{"compound": "monoclinic Nb2W3B2", "space_group": "C2/m", "method": "r²SCAN", "worst-axis resistivity scaling figure of merit ρ0 × λ [×10⁻¹⁶ Ω m²]": 20.1}
{"compound": "tetragonal MnNi2CuN", "space_group": "P4/mmm", "method": "r²SCAN", "worst-axis resistivity scaling figure of merit ρ0 × λ [×10⁻¹⁶ Ω m²]": 31.6}
{"compound": "trigonal PdTeSe", "space_group": "P3m1", "method": "r2SCAN+rVV10", "worst-axis resistivity scaling figure of merit ρ0 × λ [×10⁻¹⁶ Ω m²]": 16.5}
{"compound": "orthorhombic Ag3Au2Ga", "space_group": "Pmm2", "method": "r²SCAN", "worst-axis resistivity scaling figure of merit ρ0 × λ [×10⁻¹⁶ Ω m²]": 15.6}
{"compound": "tetragonal CaAg3Au", "space_group": "I4mm", "method": "r²SCAN", "worst-axis resistivity scaling figure of merit ρ0 × λ [×10⁻¹⁶ Ω m²]": 20.6}
{"compound": "Sc4CoRh2Zn", "space_group": "R-3m", "method": "r²SCAN", "worst-axis resistivity scaling figure of merit ρ0 × λ [×10⁻¹⁶ Ω m²]": 33.1}
{"compound": "hexagonal Nb2Mn3Pt", "space_group": "P63/mmc", "method": "r²SCAN", "worst-axis resistivity scaling figure of merit ρ0 × λ [×10⁻¹⁶ Ω m²]": 31.1}
{"compound": "orthorhombic Sr2PtAg2", "space_group": "Cmcm", "method": "r²SCAN", "worst-axis resistivity scaling figure of merit ρ0 × λ [×10⁻¹⁶ Ω m²]": 30.2}